Calculations on ordered CuAl$_{0.5}$Ga$_{0.5}$O$_{2}$ [No. 44] with LAK (remark: doubtful: it includes the strain energy of another functional's geometry) yield an energy of mixing ΔE$_{mix}$ (reference states: CuAlO$_{2}$ and CuGaO$_{2}$, both in space group P63/mmc) of 10.15 meV/atom.